Calculations on GaAlO3 (R3c) (uniaxially strained by +1.6% along [0001]) with GGA-PBEsol yield an average Poisson strain of -0.321 %.